Calculated properties

We ran r2SCAN+rVV10 on Mg2Be8Se7S3 (201) (space group P-4m2) and found that its γ_surf is 0.8 J/m2.